Within derived from perturbation theory for the dielectric response (r²SCAN), AgInSeS in I212121 is found to have a maximum principal refractive index n_max of 2.73 and a mean Born effective charge Z* of indium of 2.88 e.
Within derived from perturbation theory for the dielectric response (r²SCAN), Ba2InSbSe5 in Cmc21, orthorhombic is found to have a maximum principal refractive index n_max of 2.99 and a mean Born effective charge Z* of indium of 2.75 e.